Calculated properties

r²SCAN gives the (100) surface of tetragonal AgBI$_{4}$ (I$\bar{4}$, No. 82) an E$_{vac}$ − E$_{VBM}$ of 6.27 eV.

r2SCAN+rVV10 predicts that the (001) surface of monoclinic ZrP$_{2}$O$_{5}$F$_{4}$ (P2$_{1}$/m, No. 11) has an E$_{vac}$ − E$_{VBM}$ of 8.29 eV.

r²SCAN predicts that the (001) surface of tetragonal MoSiO$_{5}$ (P4/n, No. 85) has an E$_{vac}$ − E$_{VBM}$ of 8.44 eV.

r²SCAN predicts that the (100) surface of orthorhombic Si$_{4}$C$_{2}$ON$_{2}$ (Pnma, No. 62) has an E$_{vac}$ − E$_{VBM}$ of 6.82 eV.

r²SCAN predicts that the (112) surface of AlPO4 (Cmcm) has an E$_{vac}$ − E$_{VBM}$ of 8.13 eV.

r²SCAN gives the (01-12) surface of Be2NH (R-3m) an E$_{vac}$ − E$_{VBM}$ of 5.59 eV.

r2SCAN+rVV10 predicts that the (001) surface of tetragonal CdSnSb$_{2}$ (P$\bar{4}$m2, No. 115) has an E$_{vac}$ − E$_{VBM}$ of 4.43 eV.

r²SCAN gives the (02$\bar{2}$1) surface of rhombohedral (CO$_{2}$)$_{3}$(Cl$_{2}$) (R$\bar{3}$c, No. 167) an E$_{vac}$ − E$_{VBM}$ of 7.66 eV.

r2SCAN+rVV10 predicts that the (100) surface of orthorhombic Bi$_{2}$Se$_{2}$S (Pnma, No. 62) has an E$_{vac}$ − E$_{VBM}$ of 5.58 eV.

r2SCAN+U gives the (11-20) surface of Ca3FeRhO6 (R-3c) an E$_{vac}$ − E$_{VBM}$ of 3.19 eV.

r2SCAN+rVV10 gives the (010) surface of monoclinic CdZn$_{2}$TeSe$_{2}$ (Cc, No. 9) an E$_{vac}$ − E$_{VBM}$ of 5.76 eV.

r2SCAN+rVV10 gives the (010) surface of K2NiAs2 (Cmcm) (no spin) an E$_{vac}$ − E$_{VBM}$ of 1.36 eV.